Simulation summary

1. CsKSe (space group #129): DFT-HSE06 formation energy from the elements -1.2 eV per atom